Calculated properties

r²SCAN predicts that the (100) surface of PdRhLaSi<sub>2</sub> (I-4m2) (slab thickness = 4.1 Å) has a surface energy of 1.46 J/m2.

vdW-DF2 gives the (100) surface of PtFe (C2/m) (slab thickness = 17.3 Å) a computed energy band gap of 0.00 eV. In experiments on bulk PtFe (P4/mmm), the band gap is 0 eV (metallic, no gap).